Crystal, Symmetry, Theory, Remark, Enthalpy of mixing ΔH_mix from the Cmmm end members SnGeO₄ and SnSiO₄ [meV atom⁻¹]
Sn₂SiGeO₈, "Immm, orthorhombic", GGA-PBE, doubtful: it includes the strain energy of another functional's geometry, 3.140